Computed values

SnO2 (space group P6222) by DFT-PBEsol => wavenumber of the lowest-lying optical phonon at the Brillouin zone centre (negative if imaginary) -93.80 1/cm
FeCo₃ (space group Pm3̄m, No. 221) by PET-OMat-S (machine-learned potential) => wavenumber of the lowest-lying optical phonon at the Brillouin zone centre (negative if imaginary) 189.9 1/cm
NbN (space group P6₃mc, No. 186) by DFT-PBEsol => wavenumber of the lowest-lying optical phonon at the Brillouin zone centre (negative if imaginary) 96.82 1/cm
PtSSe (space group P6̄m2, No. 187) by PBE+D3(BJ) => wavenumber of the lowest-lying optical phonon at the Brillouin zone centre (negative if imaginary) -208.0 1/cm